* BH2F adsorbate on Mo(321): rev-vdW-DF2 d_min(B–Mo), adsorbate B to surface Mo 2.35 Å, d_min(H–Mo), adsorbate H to surface Mo 1.87 Å, intra-adsorbate B–H bond length 1.33 Å, intra-adsorbate B–F bond length 1.41 Å